Computed values

Ni2MgYGe2 (P-3m1)
functional: DFT (r2SCAN)
wavelength (dip in reflectance): 420 nm
reflectance (dip in reflectance): 34 %

TaAlGe (C2/c)
functional: DFT (r2SCAN)
absorption of a small sphere in water (400 to 700 nm): 11 μm²/μm³
absorption of a small sphere in water (700 to 1350 nm): 5.2 μm²/μm³

SnZrF6 (Fm-3m)
functional: DFT (r2SCAN)
distance to the next valence band: 2.90 eV

Ga5InCu (P4/mmm)
functional: DFT (r2SCAN)
absorption of a small sphere in water (400 to 700 nm): 3.9 μm²/μm³
absorption of a small sphere in water (700 to 1350 nm): 1.1 μm²/μm³

Ti12Bi13La3O48 (P1)
functional: DFT (r2SCAN)
hole mass (at 2° from b): 4.2 m_e
hole mass (at 2° from a): 7.8 m_e

La2MgIn (Fm-3m)
functional: DFT (r2SCAN)
calculated band gap: 0.00 eV

Fe6MgP4 (P-6m2)
functional: DFT (r2SCAN)
states at the Fermi level per eV per atom of its element (Fe 3d): 0.70
states at the Fermi level per eV per atom of its element (P 3p): 0.089

Ba3Sn4Bi (I4/mcm)
functional: DFT (r2SCAN)
band centre from the Fermi level (filled shells, Bi 6s): -9.66 eV
electrons per atom (filled shells, Bi 6p): 4.6
band centre from the Fermi level (filled shells, Bi 6p): -0.99 eV

In2BiTlBr6 (P2_1/c)
functional: r²SCAN+rVV10
electrons per atom (filled shells, In 5s): 1.9
band centre from the valence band top (filled shells, In 5s): -2.31 eV
electrons per atom (filled shells, In 5p): 0.8
electrons per atom (filled shells, Br 4p): 5.4
band centre from the valence band top (filled shells, Br 4p): -2.34 eV

Zr2VZnN (P4/mmm)
functional: DFT (r2SCAN)
colour CIELAB (L*): 79
colour CIELAB (a*): 0.00
colour CIELAB (b*): 0.00
colour CIELAB (C*): 0.00

Ac4AgO7 (C2/m)
functional: DFT (r2SCAN)
electrons per atom (filled shells, Ag 4d): 9.4
band centre from the Fermi level (filled shells, Ag 4d): -4.74 eV
electrons per atom (filled shells, Ac 6d): 1.1
band centre from the Fermi level (filled shells, Ac 6d): -3.03 eV
electrons per atom (filled shells, Ac 5f): 0.4
band centre from the Fermi level (filled shells, Ac 5f): -2.44 eV

MoSnMnO6 (P4_2nm)
functional: r²SCAN+U
other spins edge below the valence band top: 0.92 eV
other spins edge above the conduction band bottom: 1.28 eV

La2Cu4AsP3 (P-4m2)
functional: DFT (r2SCAN)
states at the Fermi level: 0.18 per eV per atom

GaSc4Se2S (P2/m)
functional: DFT (r2SCAN)
field gradient Vzz (Ga): 3.50 ×10²¹ V/m²
field gradient's asymmetry (Ga): 0.17
quadrupole coupling size (Ga): 14.5 MHz
highest NQR line (Ga): 7.28 MHz
field gradient Vzz (S): -0.79 ×10²¹ V/m²
field gradient's asymmetry (S): 0.38

Ru3VNb2 (Pmma)
functional: DFT (r2SCAN)
colour CIELAB (L*): 83
colour CIELAB (a*): 0.00
colour CIELAB (b*): 0.00
colour CIELAB (C*): 0.00

Ga(NO2)(NO3)4 (I-4)
functional: r²SCAN+rVV10
hole mass (in the ab plane): 19 m_e
hole mass (along c): 20 m_e

V2TaSb (P4_2/mmc)
functional: DFT (r2SCAN)
quadrupole coupling size (V): 3.10 MHz
highest NQR line (V): 0.595 MHz
field gradient Vzz (Sb): -5.93 ×10²¹ V/m²
field gradient's asymmetry (Sb): 0.50
quadrupole coupling size (Sb): 77.8 MHz
highest NQR line (Sb): 22.3 MHz

A15 Ta3Sb
functional: DFT (r2SCAN)
interband ε2 (0.5 eV): 76
interband ε2 (0.75 eV): 54
interband ε2 (1 eV): 37
interband ε2 (1.25 eV): 30
interband ε2 (1.5 eV): 27
interband ε2 (2 eV): 24

Al5AuCo4 (P4/mmm)
functional: DFT (r2SCAN)
net moment: 0.00 μB/atom

Al5AgSe8 (C2)
functional: DFT (r2SCAN)
electron mass (along c): 0.17 m_e
electron mass (along b): 0.35 m_e
electron mass (along a): 0.37 m_e

AlInNa2S4 (I-4)
functional: r²SCAN+rVV10 shifted to the HSE06 gap
refractive index at long wavelengths: 2.05
electronic permittivity: 4.21
refractive index at 589 nm: 2.13
birefringence at long wavelengths: 0.048
birefringence at 589 nm: 0.047
Abbe number: 19

InAuAgCu (F-43m)
functional: DFT (r2SCAN)
volume: 17.0 Å³/atom

Ga4PdIrY2 (Amm2), 193Ir Mössbauer spectrum
functional: DFT (r2SCAN)
isomer shift against Ir metal (Ir): 0.20 mm/s

ThLa2PN5 (I4/mcm)
functional: DFT (r2SCAN)
quadrupole coupling size (Th): 457 MHz
highest NQR line (Th): 137 MHz
field gradient Vzz (P): -0.84 ×10²¹ V/m²
field gradient's asymmetry (P): 0.00

Rb6Zn2O5 (C2/m)
functional: DFT (r2SCAN)
electron density of states mass: 0.41 m_e
effective density of conduction states at 300 K: 6.5e+18 per cm³
distance to the next conduction band: 1.70 eV
hole mass: 7.3 m_e
hole density of states mass: 8.8 m_e
effective density of valence states at 300 K: 6.5e+20 per cm³

NiMgSi3 (Cmmm)
functional: DFT (r2SCAN)
remark: elastically unstable
elastic constant (C11): 224 GPa
elastic constant (C12): 92.5 GPa
elastic constant (C13): 30.2 GPa
elastic constant (C22): 266 GPa
elastic constant (C23): 62.9 GPa
elastic constant (C33): 182 GPa

NpBa2RbO5 (Immm)
functional: r²SCAN shifted to the HSE06 gap
refractive index at long wavelengths: 1.88
electronic permittivity: 3.52
refractive index at 589 nm: 1.91
birefringence at long wavelengths: 0.084
birefringence at 589 nm: 0.088
Abbe number: 34

Ag4PtLa5 (P4/mmm)
functional: DFT (r2SCAN)
absorption of a small sphere in water (400 to 700 nm): 26 μm²/μm³
absorption of a small sphere in water (700 to 1350 nm): 8.4 μm²/μm³

TlPr3 (Pm-3m)
functional: DFT (r2SCAN)
interband ε2 (3 eV): 9.7
interband ε2 (5 eV): 7.5

ZrTl2Cl5F (I4mm)
functional: r²SCAN+rVV10
electron density of states mass: 2.2 m_e
effective density of conduction states at 300 K: 8.4e+19 per cm³
distance to the next conduction band: 0.47 eV
hole mass: 0.94 m_e
hole density of states mass: 0.99 m_e
effective density of valence states at 300 K: 2.5e+19 per cm³

Sr6Sb2AsS (P2_1/c)
functional: r²SCAN+rVV10
volume: 35.7 Å³/atom

MnNi4Sb (C2/m)
functional: DFT (r2SCAN)
mean Bader basin volume (Mn): 10.4 Å³
mean Bader basin volume (Ni): 11.8 Å³
mean Bader basin volume (Sb): 17.2 Å³